Simulation summary

## Sr₃Ba₂O₅ in I4/mmm
DFT-HSE06 results
calculated E_gap: 3.50 eV

## Li₅AsS₄Br₂ in Amm2
DFT-HSE06 results
calculated E_gap: 3.27 eV